{"compound": "Ti6Ge5", "space_group": "Ibam", "system": "r2SCAN structure, axes c < a < b", "method": "LAK", "areal ballistic conductance for transport normal to the (001) plane [×10¹⁵ S/m²]": 0.442, "areal ballistic conductance for transport normal to the (100) plane [×10¹⁵ S/m²]": 0.307, "areal ballistic conductance for transport normal to the (010) plane [×10¹⁵ S/m²]": 0.213, "areal ballistic conductance for transport normal to the (110) plane [×10¹⁵ S/m²]": 0.297, "areal ballistic conductance for transport normal to the (101) plane [×10¹⁵ S/m²]": 0.414, "areal ballistic conductance for transport normal to the (011) plane [×10¹⁵ S/m²]": 0.432}
{"compound": "Cu₂KSe₂", "space_group": "I4/mmm", "system": "cell and coordinates from the r²SCAN meta-GGA", "method": "r2SCAN+SOC", "areal ballistic conductance for transport normal to the (001) plane [×10¹⁵ S/m²]": 0.113, "areal ballistic conductance for transport normal to the (100) plane [×10¹⁵ S/m²]": 0.374, "areal ballistic conductance for transport normal to the (110) plane [×10¹⁵ S/m²]": 0.370, "areal ballistic conductance for transport normal to the (101) plane [×10¹⁵ S/m²]": 0.364, "areal ballistic conductance for transport normal to the (111) plane [×10¹⁵ S/m²]": 0.364}
{"compound": "Hg₂Na", "space_group": "P6/mmm", "system": "cell and coordinates from the r²SCAN meta-GGA", "method": "HSE06 hybrid DFT", "remark": "the lattice has imaginary phonons at 295 K in one or more functionals", "areal ballistic conductance for transport normal to the (0001) plane [×10¹⁵ S/m²]": 0.693, "areal ballistic conductance for transport normal to the (101̄0) plane [×10¹⁵ S/m²]": 0.527, "areal ballistic conductance for transport normal to the (112̄0) plane [×10¹⁵ S/m²]": 0.525, "areal ballistic conductance for transport normal to the (101̄1) plane [×10¹⁵ S/m²]": 0.615}
{"compound": "C54 Ge₂Ti", "space_group": "Fddd", "system": "cell axes in order of increasing length a, b, c", "method": "r2SCAN+SOC", "remark": "not checked against measurements", "areal ballistic conductance for transport normal to the (111) plane [×10¹⁵ S/m²]": 0.538, "average Sharvin conductance per unit area over all plane orientations [×10¹⁵ S/m²]": 0.526}
{"compound": "NbRh", "space_group": "P2/m", "method": "HSE06 hybrid DFT", "remark": "not checked against measurements; the lattice has imaginary phonons at 295 K in one or more functionals; this method has a lower state, which isn't used", "areal ballistic conductance for transport normal to the (001) plane [×10¹⁵ S/m²]": 0.726, "areal ballistic conductance for transport normal to the (100) plane [×10¹⁵ S/m²]": 0.969, "areal ballistic conductance for transport normal to the (010) plane [×10¹⁵ S/m²]": 1.00, "areal ballistic conductance for transport normal to the (110) plane [×10¹⁵ S/m²]": 1.05, "areal ballistic conductance for transport normal to the (101) plane [×10¹⁵ S/m²]": 0.860, "areal ballistic conductance for transport normal to the (011) plane [×10¹⁵ S/m²]": 0.986}
{"compound": "HgPt2Se3", "space_group": "P-3m1", "system": "r2SCAN structure", "method": "r2SCAN+SOC", "areal ballistic conductance for transport normal to the (0001) plane [×10¹⁵ S/m²]": 0.0725, "areal ballistic conductance for transport normal to the (101̄0) plane [×10¹⁵ S/m²]": 0.0961, "areal ballistic conductance for transport normal to the (112̄0) plane [×10¹⁵ S/m²]": 0.0966, "areal ballistic conductance for transport normal to the (101̄1) plane [×10¹⁵ S/m²]": 0.0825}
{"compound": "hexagonal GePd₂", "space_group": "P6̄2m", "system": "cell and coordinates from the r²SCAN meta-GGA", "method": "LAK", "areal ballistic conductance for transport normal to the (0001) plane [×10¹⁵ S/m²]": 0.519, "areal ballistic conductance for transport normal to the (101̄0) plane [×10¹⁵ S/m²]": 0.403, "areal ballistic conductance for transport normal to the (112̄0) plane [×10¹⁵ S/m²]": 0.406, "areal ballistic conductance for transport normal to the (101̄1) plane [×10¹⁵ S/m²]": 0.480}
{"compound": "gamma AlTi", "method": "r2SCAN (VASP)", "remark": "not checked against measurements", "areal ballistic conductance for transport normal to the (001) plane [×10¹⁵ S/m²]": 0.707, "areal ballistic conductance for transport normal to the (100) plane [×10¹⁵ S/m²]": 0.831, "areal ballistic conductance for transport normal to the (110) plane [×10¹⁵ S/m²]": 0.835, "areal ballistic conductance for transport normal to the (101) plane [×10¹⁵ S/m²]": 0.826, "areal ballistic conductance for transport normal to the (111) plane [×10¹⁵ S/m²]": 0.835, "average Sharvin conductance per unit area over all plane orientations [×10¹⁵ S/m²]": 0.819}
{"compound": "La3TiSb5", "space_group": "P63/mcm", "system": "r2SCAN structure", "method": "GGA-PBEsol", "remark": "without dispersion, so weakly bound layers or chains may lie too far apart", "areal ballistic conductance for transport normal to the (0001) plane [×10¹⁵ S/m²]": 0.304, "areal ballistic conductance for transport normal to the (101̄0) plane [×10¹⁵ S/m²]": 0.140, "areal ballistic conductance for transport normal to the (112̄0) plane [×10¹⁵ S/m²]": 0.142, "areal ballistic conductance for transport normal to the (101̄1) plane [×10¹⁵ S/m²]": 0.275}
{"compound": "koutekite (As₂Cu₅)", "system": "r²SCAN geometry, c < a < b setting", "method": "r2SCAN meta-GGA", "areal ballistic conductance for transport normal to the (111) plane [×10¹⁵ S/m²]": 0.538}
{"compound": "AsHgPd₅", "space_group": "P4/mmm", "system": "cell and coordinates from the r²SCAN meta-GGA", "method": "r2SCAN meta-GGA", "areal ballistic conductance for transport normal to the (001) plane [×10¹⁵ S/m²]": 0.579, "areal ballistic conductance for transport normal to the (100) plane [×10¹⁵ S/m²]": 0.507, "areal ballistic conductance for transport normal to the (110) plane [×10¹⁵ S/m²]": 0.556, "areal ballistic conductance for transport normal to the (101) plane [×10¹⁵ S/m²]": 0.540, "areal ballistic conductance for transport normal to the (111) plane [×10¹⁵ S/m²]": 0.549}
{"compound": "Bi₄La₃Pt₃", "space_group": "I4̄3d", "system": "cell and coordinates from the r²SCAN meta-GGA", "method": "HSE06 hybrid DFT", "remark": "without dispersion, so weakly bound layers or chains may lie too far apart", "areal ballistic conductance for transport normal to the (001) plane [×10¹⁵ S/m²]": 0.194, "areal ballistic conductance for transport normal to the (110) plane [×10¹⁵ S/m²]": 0.183, "areal ballistic conductance for transport normal to the (111) plane [×10¹⁵ S/m²]": 0.185}
{"compound": "InNb₃", "space_group": "Pm3̄n", "system": "cell and coordinates from the r²SCAN meta-GGA", "method": "HSE06 hybrid DFT", "remark": "the lattice has imaginary phonons at 295 K in one or more functionals", "areal ballistic conductance for transport normal to the (001) plane [×10¹⁵ S/m²]": 0.792, "areal ballistic conductance for transport normal to the (110) plane [×10¹⁵ S/m²]": 0.834, "areal ballistic conductance for transport normal to the (111) plane [×10¹⁵ S/m²]": 0.846}
{"compound": "MgRu₂Sc₃", "space_group": "P4/mmm", "method": "RPBE", "remark": "not checked against measurements", "areal ballistic conductance for transport normal to the (001) plane [×10¹⁵ S/m²]": 0.576, "areal ballistic conductance for transport normal to the (100) plane [×10¹⁵ S/m²]": 0.510, "areal ballistic conductance for transport normal to the (110) plane [×10¹⁵ S/m²]": 0.584, "areal ballistic conductance for transport normal to the (101) plane [×10¹⁵ S/m²]": 0.562, "areal ballistic conductance for transport normal to the (111) plane [×10¹⁵ S/m²]": 0.600, "average Sharvin conductance per unit area over all plane orientations [×10¹⁵ S/m²]": 0.607}
{"compound": "Lu2Pd2Pb", "space_group": "P4/mbm", "system": "r2SCAN structure", "method": "LAK", "areal ballistic conductance for transport normal to the (001) plane [×10¹⁵ S/m²]": 0.556, "areal ballistic conductance for transport normal to the (100) plane [×10¹⁵ S/m²]": 0.404, "areal ballistic conductance for transport normal to the (110) plane [×10¹⁵ S/m²]": 0.395, "areal ballistic conductance for transport normal to the (101) plane [×10¹⁵ S/m²]": 0.583, "areal ballistic conductance for transport normal to the (111) plane [×10¹⁵ S/m²]": 0.580}
{"compound": "HfSiTe", "space_group": "P4/nmm", "system": "r2SCAN structure", "method": "HSE06 hybrid DFT", "remark": "without dispersion, so weakly bound layers or chains may lie too far apart", "areal ballistic conductance for transport normal to the (001) plane [×10¹⁵ S/m²]": 0.0590, "areal ballistic conductance for transport normal to the (100) plane [×10¹⁵ S/m²]": 0.334, "areal ballistic conductance for transport normal to the (110) plane [×10¹⁵ S/m²]": 0.314, "areal ballistic conductance for transport normal to the (101) plane [×10¹⁵ S/m²]": 0.316, "areal ballistic conductance for transport normal to the (111) plane [×10¹⁵ S/m²]": 0.305}